1. Au1 Pd3 Ta4 in #6: HSE06 D(E) averaged from about 0.2 eV below to about 0.2 eV above EF 0.532 states/eV per atom
2. Cu1 Hf1 In1 Pd1 in #216: PBEsol D(E) averaged from about 0.2 eV below to about 0.2 eV above EF 0.382 states/eV per atom, mean Fermi velocity ⟨vF⟩ 5.119 10⁵ m/s, Voigt–Reuss–Hill shear modulus 43.27 GPa, E_VRH 118.5 GPa, C11 174.2 GPa, C12 140.7 GPa
3. RaFe2Bi2 in I4/mmm: PBEsol D(E) averaged from about 0.2 eV below to about 0.2 eV above EF 0.533 states/eV per atom, electron spin polarization in an energy window around EF 15.52 %, highest spin magnetic moment among all atomic sites 2.503 μ_B, orbital magnetic moment μL of the most magnetic species 0.123 μ_B
4. Al1 C2 Ru1 Ti4 in #187, in the unit cell of Zr4RuAlC2: LDA D(E) averaged from about 0.2 eV below to about 0.2 eV above EF 0.729 states/eV per atom
5. Cu1 Sn2 Te3 in #71, under uniaxial strain of +2.4% in the [100] direction: LDA D(E) averaged from about 0.2 eV below to about 0.2 eV above EF 0.425 states/eV per atom
6. Sr3Al2SnGe in Imm2: BEEF-vdW D(E) averaged from about 0.2 eV below to about 0.2 eV above EF 0.291 states/eV per atom
7. Ag2 Au4 Cd3 in #12, (010) in-plane biaxial strain of -2.4%, no out-of-plane cell relaxation: r2SCAN D(E) averaged from about 0.2 eV below to about 0.2 eV above EF 0.281 states/eV per atom, E(ε) − E(0) 18.77 meV/atom, half-trace of the in-plane stress tensor (compression negative) -7.196 GPa
8. Li7 Ni3 in #12, in the unit cell of Pd7Ni3: PBEsol D(E) averaged from about 0.2 eV below to about 0.2 eV above EF 0.509 states/eV per atom
9. Hf5MoCo4 in P4/mmm, +4.5% shear strain between [100] and [001]: r2SCAN D(E) averaged from about 0.2 eV below to about 0.2 eV above EF 0.576 states/eV per atom, electron spin polarization in an energy window around EF 31.41 %, highest spin magnetic moment among all atomic sites 1.414 μ_B, E(ε) − E(0) 7.804 meV/atom, tangential stress 3.352 GPa
10. Mg1 Ni2 Ta1 in #123: MS2 D(E) averaged from about 0.2 eV below to about 0.2 eV above EF 0.533 states/eV per atom, mean Fermi velocity ⟨vF⟩ 4.000 10⁵ m/s
11. Bi1 Sb1 U1 in #129, +3.6% biaxial strain parallel to (100): PBEsol D(E) averaged from about 0.2 eV below to about 0.2 eV above EF 2.565 states/eV per atom, electron spin polarization in an energy window around EF 84.83 %, highest spin magnetic moment among all atomic sites 1.966 μ_B, E(ε) − E(0) 17.58 meV/atom, half-trace of the in-plane stress tensor (compression negative) 3.035 GPa
12. Ga3 Ti5 in #65: HSE06 D(E) averaged from about 0.2 eV below to about 0.2 eV above EF 0.556 states/eV per atom
13. As2 Ga3 N2 Sb1 in #6, in the unit cell of Ga3AlN2As2: r2SCAN-L D(E) averaged from about 0.2 eV below to about 0.2 eV above EF 0.244 states/eV per atom
14. hcp Cu in P63/mmc: M11-L D(E) averaged from about 0.2 eV below to about 0.2 eV above EF 0.280 states/eV per atom, mean Fermi velocity ⟨vF⟩ 11.67 10⁵ m/s
15. Co1 Li1 N1 in #31, +3% biaxial strain parallel to (010): HSE06 D(E) averaged from about 0.2 eV below to about 0.2 eV above EF 0.307 states/eV per atom
16. As1 Pa1 Te1 in #129: r2SCAN D(E) averaged from about 0.2 eV below to about 0.2 eV above EF 0.748 states/eV per atom
17. Cu1 Ru1 Sc1 Sn1 in #216: HSE12s D(E) averaged from about 0.2 eV below to about 0.2 eV above EF 0.518 states/eV per atom, mean Fermi velocity ⟨vF⟩ 6.066 10⁵ m/s
18. Cr1 Zr6 in #148: GAM D(E) averaged from about 0.2 eV below to about 0.2 eV above EF 1.385 states/eV per atom
19. Fe1 Ga1 Pt2 in #139: LDA D(E) averaged from about 0.2 eV below to about 0.2 eV above EF 1.003 states/eV per atom, mean Fermi velocity ⟨vF⟩ 2.547 10⁵ m/s, electron spin polarization in an energy window around EF -73.33 %, highest spin magnetic moment among all atomic sites 2.771 μ_B
20. eta-AuSn4 in #68, uniaxially strained by +3.6% along [100], zero transverse strain: r2SCAN D(E) averaged from about 0.2 eV below to about 0.2 eV above EF 0.446 states/eV per atom, applied uniaxial stress (σ > 0 for tension) 2.762 GPa
21. Ag1 Cu4 Ir2 Ru1 in #166: PBEsol D(E) averaged from about 0.2 eV below to about 0.2 eV above EF 1.183 states/eV per atom
22. Hf2Ir2Zn in P4/mbm: WC D(E) averaged from about 0.2 eV below to about 0.2 eV above EF 0.695 states/eV per atom
23. Nb1 Ni4 Pd2 Zn1 in #115: r2SCAN D(E) averaged from about 0.2 eV below to about 0.2 eV above EF 0.704 states/eV per atom
24. Mo2 S4 Ta1 in #12: PBEsol D(E) averaged from about 0.2 eV below to about 0.2 eV above EF 0.378 states/eV per atom
25. Ca2 In1 in #189: WC (remark: doubtful) D(E) averaged from about 0.2 eV below to about 0.2 eV above EF 0.574 states/eV per atom
26. Heusler TiFe2Ga, +1.5% biaxial strain parallel to (001): LDA (VWN) (remark: doubtful: the cells may differ in a second way, such as a distortion that only some of them made, so their differences needn't come from the stated change) D(E) averaged from about 0.2 eV below to about 0.2 eV above EF 0.964 states/eV per atom
27. Mg1 Pt4 Zn3 in #139, +2.4% biaxial strain parallel to (100): PBEsol D(E) averaged from about 0.2 eV below to about 0.2 eV above EF 0.238 states/eV per atom, E(ε) − E(0) 10.45 meV/atom, half-trace of the in-plane stress tensor (compression negative) 4.548 GPa
28. Fe2 Ni5 Pd1 in #47: PBEsol D(E) averaged from about 0.2 eV below to about 0.2 eV above EF 0.769 states/eV per atom, electron spin polarization in an energy window around EF -61.09 %, highest spin magnetic moment among all atomic sites 2.915 μ_B
29. TaSiC2 in P-4m2: vdW-DF2 D(E) averaged from about 0.2 eV below to about 0.2 eV above EF 0.619 states/eV per atom, mean Fermi velocity ⟨vF⟩ 3.563 10⁵ m/s
30. titanium in #166, under uniaxial strain of +1.6% in the [1-100] direction: TM D(E) averaged from about 0.2 eV below to about 0.2 eV above EF 1.213 states/eV per atom, mean Fermi velocity ⟨vF⟩ 2.761 10⁵ m/s
31. Ga1 Mn2 Mo1 in #225: BEEF-vdW (remark: doubtful) D(E) averaged from about 0.2 eV below to about 0.2 eV above EF 0.929 states/eV per atom, mean Fermi velocity ⟨vF⟩ 2.124 10⁵ m/s, electron spin polarization in an energy window around EF -1.93 %, highest spin magnetic moment among all atomic sites 2.852 μ_B
32. Mo1 Nb1 Ni1 Pt1 in #47: r2SCAN D(E) averaged from about 0.2 eV below to about 0.2 eV above EF 0.742 states/eV per atom, mean Fermi velocity ⟨vF⟩ 3.931 10⁵ m/s